Simulation summary

## diamond cubic silicon (Fd3̄m), Pt at a substitutional site, charge -1, spin 1/2, about C1 symmetry, nucleus: Si with 4 Si at 2.34 to 2.36 Å, 3.86 Å from the atom with the most spin
DFT-HSE06 results
remark: not the lowest state that a search found; the ground state is unsure; the isotropic part lacks core polarization
isotropic ²⁹Si hyperfine parameter A_iso: -34.2 MHz
²⁹Si anisotropic hyperfine parameter b (with A∥ = a + 2b): -4.08 MHz